DFT results

At the r2SCAN+rVV10 level, a CdZn₄S₅(112̄0) slab (R3m, rhombohedral) shows an IP of 6.28 eV.
According to r2SCAN, at 300 K with vibrations, Ag₂BeGeO₄ (I4̄, tetragonal) has a V(300 K) from r2SCAN with phonon contributions of 11.92 Å³ per atom.
At the r²SCAN level, orthorhombic inverse perovskite Ca₃SiO (Pnma, orthorhombic) shows a magnetization M of 0.00 μB/atom.
According to r²SCAN, MgHfN₂ (Pnma, orthorhombic) has a magnetization M of 0.00 μB/atom.
At the r²SCAN level, Sc₃TlB (Pm3̄m, cubic) shows a K0 of 82 GPa.
At the Meep, on PBEsol level, La₃Ni₂Ge₂ (Pbcm, orthorhombic) (gap: HSE06, wavelength: 365, period: 100, width: 30, height: 150) shows a wire-grid PER at 365 nm of 28.8 dB and a wire-grid transmittance T at λ = 365 nm of 66 %.
According to r²SCAN, HfCu4Ag (F-43m) has a cell volume per atom of 13.7 Å³ per atom.
At the HSE06 level, Ag₂MgGeS₄ (Pc, monoclinic) shows an E_form of -0.66 eV per atom.
According to r²SCAN, a ScHf₂Sn(100) slab (P4/mmm, tetragonal) has an E_surf of 1.57 J/m².
According to r²SCAN, RuNbO₄ (C2/m, monoclinic) has a cell volume per atom of 11.2 Å³ per atom.
According to r2SCAN, with independent particles, K2NiF4-type Sr₂MoO₄ has a film extinction coefficient at 365 nm of 0.18 and a 365 nm refractive index (RI) of the film of 2.17.
According to r²SCAN, Ta2AuAl3 (P63/mmc) has a magnetization M of 0.00 μB/atom.
At the HSE06 with spin-orbit coupling where it matters, at 300 K level, tetragonal TlInTe2 (I4/mcm) shows a HSE06 electron DOS mass of 0.86 m_e.
At the Boltzmann equation in the hybrid HSE06 level, Sc₃AlO₆ (R3̄, rhombohedral) (temperature: 300) shows a HSE06-BTE ⟨κl⟩ at 300 K of 17.19 W m⁻¹ K⁻¹, a HSE06-BTE phonon thermal conductivity at 300 K, minimised over all directions of 15.87 W m⁻¹ K⁻¹, a HSE06 Boltzmann-transport lattice thermal conductivity anisotropy (highest/lowest direction) at 300 K of 1.12, a HSE06 mean relative line width of the phonon modes at 300 K from the Peierls-Boltzmann equation of 1.16 % and a relative coherence contribution to the lattice thermal conductivity at 300 K (BTE, HSE06) of 4.60 %.
At the HSE06 level, MgHg4Te5 (I-4) shows a calculated energy gap of 0.63 eV.
According to r2SCAN+rVV10, the (110) surface of ZnScGaO4 (P4322) has an IP of 6.09 eV.
At the r²SCAN level, a LaAu₃Si₂(112̄) slab (C2/m, monoclinic) shows a WF of 4.08 eV.
At the harmonic phonons in HSE06 (as a correction to r2SCAN's) level, GaSbO₄ (gallium antimonate) (P2₁/c, monoclinic) (element: Ga) shows a HSE06 rms displacement of Ga along one axis at 0 K of 0.0362 Å and a HSE06 rms displacement of Ga along one axis at 298 K of 0.062 Å.
At the r2SCAN with independent particles and G0W0's gap, at 589 nm level, Cd4BeS5 (I-4) shows a birefringence Δn at 589 nm for a photon energy below the direct gap of 0.009 and a n at 589 nm (for ħω < direct Eg) of 2.36.
According to HSE06, Zn₂SiSe₄ (I4̄2m, tetragonal) has a cell volume per atom of 24.3 Å³ per atom.
At the r²SCAN level, a Bi₂TeO₆(011) slab (P2₁/c, monoclinic) shows an E_surf of 0.86 J/m².
At the Meep, on r2SCAN level, Th₂Se₃ (thorium sesquiselenide) (Pnma, orthorhombic) shows a wire-grid PER at 365 nm of 15.3 dB and a wire-grid transmittance T at λ = 365 nm of 75 %.
According to r2SCAN+rVV10, Ca₆Zn₂In (Immm, orthorhombic) has a photon-energy span of the hyperbolic band of 0.00 eV, a C* value in CIELAB colour space of 5, a CIE L* of 83, an a* (CIE 1976 L*a*b*) of 0.00, a colour coordinate b* of 5 and a lowest of the three principal plasma energies of 2.02 eV.
According to r²SCAN, NaTaN2 (I-42d) has a cell volume per atom of 15.6 Å³ per atom.
According to HSE06, SrNb₂Sb₂O₉ (I4/mmm, tetragonal) has a calculated minimum direct band gap of 3.34 eV, a mass density of 6.09 g cm⁻³ and an energy relative to competing phases of 152 meV atom⁻¹.
At the r2SCAN+rVV10 level, CaFe₄B₄ (P4₂/n, tetragonal) shows an E_form of -0.26 eV per atom.
At the Boltzmann equation in the hybrid HSE06 level, La₃GaO₆ (Cmc2₁, orthorhombic) shows a relative coherence contribution to the lattice thermal conductivity at 300 K (BTE, HSE06) of 14.01 %, a HSE06 Boltzmann-transport lattice thermal conductivity anisotropy (highest/lowest direction) at 300 K of 1.74, a κL along the lowest-κL direction (HSE06, 300 K) of 2.04 W m⁻¹ K⁻¹, a HSE06 mean relative line width of the phonon modes at 300 K from the Peierls-Boltzmann equation of 2.80 % and a HSE06-BTE ⟨κl⟩ at 300 K of 2.73 W m⁻¹ K⁻¹.
According to r²SCAN, TaAlGe (Fdd2, orthorhombic) has a modulus of elasticity in shear of 101 GPa and a Young's modulus of 251 GPa.
At the r2SCAN+rVV10 level, NaSiS₂ (P2/m, monoclinic) shows a cell volume per atom of 21.3 Å³ per atom.
At the r2SCAN, from the optical spectrum level, CaCu₂Ga₂ (I4/mmm, tetragonal) shows an intraband plasma energy ħω_p of 6.60 eV.
According to r2SCAN+rVV10, InGa₄As₅ (Imm2, orthorhombic) has a phonon thermal conductivity κph in the direction where it is highest, from the Boltzmann equation with r2SCAN at 300 K of 24.53 W m⁻¹ K⁻¹.
According to r²SCAN, CaZrSb (P4/nmm, tetragonal) has a minimum over directions of the r2SCAN phonon-limited resistivity ρ at 300 K of 18.65 μΩ·cm.